MnZrO$_3$ (R-3, rhombohedral)
functional: PBEsol
total magnetic moment per atom: 0.00 μB/atom

ZrFe$_6$Ge$_6$ (P6/mmm, hexagonal), +1.2% (11-20) biaxial strain
functional: r2SCAN
total magnetic moment per atom: 1.13 μB/atom

zinc blende aluminum antimonide, (001) in-plane biaxial strain of -4.5%, no out-of-plane cell relaxation
functional: SevenNet-l3i5+D3(BJ) (machine-learned potential)
E(ε) − E(0): 49.26 meV per atom
mean in-plane normal stress in the tension-positive convention: -6.703 GPa

Pb$_3$Zr$_2$TiO$_9$ (Amm2, orthorhombic)
functional: SevenNet-l3i5+D3(BJ) (machine-learned potential)
minimum optical phonon frequency ω$_{min}$ at the Γ point (imaginary modes negative): -156.3 cm⁻¹